Calculated properties

crystal & theory & remark & adsorption energy difference between the foot of the step and the terrace (step minus terrace, negative if the step is favored) [eV] \\
\hline
single Pd adatom at a triangular-microfacet step edge (B step) on the (111) face of Al & r²SCAN+rVV10 & the adatom is metastable, as it's lower once it enters or rearranges the surface & -0.960 \\
single Bi adatom at a triangular-microfacet step edge (B step) on the (111) face of Pd & PBEsol & the program warned about an electronic state & -0.875 \\
a single Cu adatom at a close-packed step of Nb(110) & PBEsol & - & -0.514 \\
single Zn adatom at a close-packed step of Ag(100) & PBEsol & - & -0.267 \\